DFT results

Q: What does rev-vdW-DF2 give for the reaction of adsorbed cyclo[C(CHCH)CH(O)CHCHCHCH] with adsorbed O to adsorbed cyclo[C(CHC)CH(O)CHCHCHCH] and OH on Ru(101̄5) (remark: this method missed its lab check)?
A: The Ea relative to separately adsorbed reactants is 1.36 eV.

Task: estimate the harmonic transition-state theory on optB88-vdW//rev-vdW-DF2 result for CH₂CNH* → CH₂CN* + H* on the Si-terminated TaSi₂(101̄2) surface (remark: the same calculation in rev-vdW-DF2 missed its lab check on barriers).
Answer: log10 of the forward rate constant in s⁻¹ at 200 °C 2.2, log10 of the forward rate constant in s⁻¹ at 300 °C 4.2, log10 of the forward rate constant in s⁻¹ at 400 °C 5.6, log10 of the reverse rate coefficient in s⁻¹ per surface site at 300 °C, for unit coverages of the reacting species 4.5 and log₁₀ of the surface reaction probability per collision from the gas phase at 300 °C 0.0

Task: estimate the HSE06 on r2SCAN geometries result for an O atom (bonded to 2 In and 1 Ga at 1.83 to 2.14 Å) in a-InGaZnO₄ (low density, 5.24 g/cc) (pristine, quenched model 4) (remark: such values missed their lab check; a learned potential made the glass).
Answer: ¹⁷O QCC (C_Q) 5.52 MHz

Q: What does r2SCAN+rVV10 give for AsH₃ on Mo(110) with one threefold-hollow O per two surface Mo atoms in a (2×1) arrangement (undissociated, 0.89 molecules/nm²) (remark: at best metastable, as a reacted form is lower in r2SCAN+rVV10)?
A: The shortest As(adsorbate)-Mo(surface) bond length is 2.64 angstrom and the largest As-H bond length change, adsorbed minus free molecule is -0.014 angstrom.

Task: estimate the HSE06 + Boltzmann transport with a constant mean free path result for Bi₂Ge₃Te₆ (#160) (r2SCAN lattice parameters and atomic positions) (remark: the same calculation in r2SCAN missed its lab check; without dispersion, so weakly bound layers or chains may lie too far apart; its Fermi surface is small, so slight doping could change this greatly; it has a gap, or nearly one, in some functional, so may be no metal; this method found a gap on its coarse mesh, which may be false).
Answer: apparent Hall density at T = 295 K based on the magnitude of the average RH 0.0110 ×10²² cm⁻³ and Hall mobility per nm of mean free path at 295 K 14.3 cm2/V·s

Q: What does ωB97M-V//ωB97X-D3(BJ) give for gaseous RuH(PF3) (name: hydrido(trifluorophosphine)ruthenium)?
A: The cation relaxation energy (E_relaxed − E_neutral geometry) is -0.36 eV.

Q: What does r2SCAN-D4//ωB97X-D3(BJ) give for the gas-phase electron-impact dissociative ionization e + HfCl₂Br₂ → HfCl₂Br⁺ + Br + 2e (remark: not checked against measurements)?
A: The thermochemical threshold at 0 K is 12.28 eV.

Task: estimate the r²SCAN result for a Zn atom (bonded to 5 O; 3.30 Å from the defect) at interstitial H (charge -1; as H on metal; nearest metals In at 1.9 Å, In at 2.0 Å, Ga at 2.8 Å, Ga at 3.0 Å and In at 3.1 Å) in amorphous In-Ga-Zn oxide (In:Ga:Zn = 10:1:1) (remark: such values missed their lab check; a learned potential made the glass; usually not the lowest form at this charge).
Answer: ⁶⁷Zn quadrupolar coupling constant C_Q -20.9 MHz and η (EFG) 0.72

Task: estimate the RPBE on rescaled r2SCAN geometries result for a free-standing 1.88 nm thick (110) film of CoSi2 (Fm-3m) (10 atomic layers, 300 K, current along [1-10]) (remark: not checked against measurements).
Answer: ballistic conductance per width G/W at -0.2 eV relative to the Fermi level 16.5 G₀/nm, ballistic conductance per width G/W at -0.1 eV relative to the Fermi level 15.7 G₀/nm, ballistic conductance per width G/W at +0.1 eV relative to the Fermi level 15.7 G₀/nm and ballistic conductance per width G/W at +0.2 eV relative to the Fermi level 15.2 G₀/nm

Q: What does r2SCAN+rVV10 give for the etch step (*Si)GeH(OH)2 + HF(g) + H2O(g) → *SiH + GeHF(OH)2(g) + H2O(g) (HF breaking the last Ge-Si back bond, with H2O as the proton's relay) on H-terminated Si(111) (one H per surface Si atom) (periodic slab with a lateral area of 1.15 nm²) (remark: not checked against measurements)?
A: The combined adsorption energy E_ads of both molecules in the pre-reaction complex (negative if favourable) is -1.21 eV, the overall reaction energy (isolated reactants to isolated products) is -0.24 eV, the energy of the adsorbed products relative to the separated reactants is -0.96 eV and the energy required to desorb both gaseous products is 0.72 eV.

Q: What does RPBE give for atomic S adsorbed on bare C54-TiSi2(001) (coverage 0.64 per nm²) (remark: not checked against measurements; the thin slab distorts; the surface is metastable, as it has a lower form)?
A: The adsorption energy (negative if bound) is -4.87 eV.

Q: What does optB88-vdW//rev-vdW-DF2 give for the reaction Al(CH3)I* → Al(CH3)* + I* on Al/Sc-terminated Al3Sc(111) (remark: the same calculation in rev-vdW-DF2 missed its lab check)?
A: The intrinsic activation energy of the surface step, from the adsorbed reactant is 0.07 eV.